We ran r²SCAN on trigonal GeSi4C4Sn (P3m1) ((10-10) biaxial strain, ε = +1%) and found that its cell length c is 14.01 angstrom, its theoretical density is 4.360 g/cm^3, its mean nearest-neighbour distance is 1.946 angstrom, its distance from carbon to the closest atom in its first coordination shell is 1.869 angstrom, its first-shell C bond distance (max.) is 2.103 angstrom and its out-of-plane strain ε⊥ for the (10-10) orientation is -0.545 %.